DFT results

formula	space group	system	theory	remark	result
HfSeHBr	R3m	ultrathin sheet, 2 layers thick	rev-vdW-DF2	-	me* 0.44 m0
Pt3IrZr2Si4	P-4m2	neutral interstitial Si, calculated in a cell of 40 atoms	PBEsol	-	average DOS within approximately ±0.4 eV of the Fermi level 0.302 states/eV per atom
Na4InBr5	I4/m	-	HSE06	-	cell volume per atom 29 A^3/atom
AuLaS2(010)	C2/m	9.2 Å thick film	HSE03	-	ionization energy 5.7 eV
GaNiRuMg	Pmmm	neutral H interstitial, vs. pure elements, 32 atoms/cell	r2SCAN	-	E_f -0.1 eV
V2ZrB2(100)	I4/mmm	5.1 Å thick film	PBEsol+SOC	-	average DOS within approximately ±0.2 eV of the Fermi level 0.845 states/eV per atom; maximum local spin moment 0.495 μB; largest orbital moment magnitude on any atom 0.010 μB
SnBaS3(001)	Pnma	21.8 Å thick film	r²SCAN+D3(BJ)	-	ionization energy 4.9 eV
Hf3Sr2S8	C2/m	O dopant on a S site (site 2 of 3), 1/16 substitution	HSE06	-	lattice parameter a 14.14 Å; b-axis length 7.453 Å; length of lattice vector c 6.476 Å; mean distance between the dopant and its 2 nearest neighbours 1.997 Å; ΔV/V (per-atom volumes) -2.249 %
La6Sb3As2Te	C2/m	neutral As vacancy, vs. pure elements, 36 atoms/cell	r2SCAN	-	E_f 4.3 eV
BaMg2MnSe4	P21/m	neutral Ba vacancy, 32-atom cell, from the pure elements	PBEsol	-	E_f 4.9 eV
BaNi2Si	Pmmn	(100) surface, 10.0 Å film	PBEsol	-	E_vac − EF 2.9 eV
SnPbS2	-	(10-10)-oriented slab, thickness ≈ 8 Å, indexed as {211} in the underlying cubic cell, Hg substituted for the outermost Pb	N12-SX	-	conduction band minimum below the vacuum level 4.0 eV
Au4CuGa2	Pbam	-	r2SCAN	-	lattice parameter a 6.099 Å; b-axis length 12.06 Å; length of lattice vector c 3.167 Å; volumetric mass density 14.13 g/cm3; average nearest-neighbor distance ⟨dNN⟩ 2.587 Å; minimum interatomic distance 2.544 Å
Fe7Hf2	C2/m	neutral Hf vacancy, calculated in a cell of 36 atoms	PBEsol	-	average DOS within approximately ±0.4 eV of the Fermi level 1.035 states/eV per atom; degree of spin polarisation around EF -10.54 %; total spin magnetic moment of the cell 51.55 μB; maximum local spin moment 2.201 μB
Ga2Y	P6/mmm	-	AM05	-	average DOS within approximately ±0.4 eV of the Fermi level 0.427 states/eV per atom
Ga5Co4Rh(110)	P4/mmm	4.1 Å thick film	HISS	doubtful: it includes the strain energy of another functional's geometry	surface energy 0.9 J m-2
BiLa4AsSe2	P2/m	neutral interstitial La, calculated in a cell of 32 atoms	r2SCAN	-	greatest distance moved by any host atom 0.523 Å
Pd12NbSc3	P4/mmm	neutral Pd vacancy (site 3 of 5), calculated in a cell of 32 atoms	v2-sregTM	-	average DOS within approximately ±0.4 eV of the Fermi level 0.387 states/eV per atom
Sc5FeZn4	P4/mmm	Cd substituting for Zn (next to 8 Sc and 6 Zn), 1 in 16	MACE-MPA-0 (machine-learned potential)	-	substitution energy E_sub 0.3 eV
Sc3AsSe2	C2/m	-	vdW-DF2	-	computed band gap 0.0 eV
Y4InS2	P21/m	neutral Y interstitial, 28-atom cell	BEEF-vdW	-	average DOS within approximately ±0.4 eV of the Fermi level 0.665 states/eV per atom
KBC4N4	I4_1/a	neutral K vacancy, vs. pure elements, 40 atoms/cell	HSE06	doubtful: it includes the strain energy of another functional's geometry	E_f 8.0 eV
Hf2SeS3	Pm	-	rVV10	-	ΔHf -1.6 eV per atom
NiIr5La8	I-4	-	HSE03	-	average DOS within approximately ±0.4 eV of the Fermi level 0.443 states/eV per atom
Nb3Ti(110)	Fm-3m	13.8 Å thick film	HSE06	doubtful: it includes the strain energy of another functional's geometry	surface energy 2.1 J m-2
Cu5Ni6Ta	P2/m	-	EAM (force field)	-	polycrystalline shear modulus in the Voigt-Reuss-Hill approximation 74.09 GPa; isotropic Young's modulus in the Voigt–Reuss–Hill (VRH) scheme 192.8 GPa; polycrystalline Poisson's ratio ν (Hill average) 0.301; polycrystalline P-wave velocity 5.061 km s⁻¹; aggregate shear-wave velocity VS 2.702 km s⁻¹; Debye temperature from elastic wave velocities 396.9 K
Ta2NbTi2C5	R-3m	-	r2SCAN	-	lattice parameter a 3.126 Å; length of lattice vector c 38.21 Å
Pd6TiSr	P4/mmm	neutral Pd vacancy (next to 8 Pd and 4 Sr), calculated in a cell of 32 atoms	r2SCAN	-	average DOS within approximately ±0.4 eV of the Fermi level 0.520 states/eV per atom
PdPt(11-20)	P-6m2	6.8 Å thick film	r²SCAN+SOC	doubtful	average DOS within approximately ±0.2 eV of the Fermi level 1.696 states/eV per atom
MgNiP	P4/nmm	Al substituting for Mg, 1 in 16	SG4	-	average DOS within approximately ±0.4 eV of the Fermi level 0.507 states/eV per atom
AuKBr6	P-1	neutral Br vacancy (3-fold site), calculated in a cell of 32 atoms	HSE06	-	computed widest band gap in the vicinity of the Fermi level 1.624 eV; computed highest occupied to lowest unoccupied eigenvalue gap 1.624 eV; total spin magnetic moment of the cell 1 μB; maximum local spin moment 0.336 μB
Ga3In4As6Sb	R3m	neutral antisite Sb on the In sublattice (site 4 of 4), vs. pure elements, 42 atoms/cell	TM	doubtful: it includes the strain energy of another functional's geometry	E_f 1.8 eV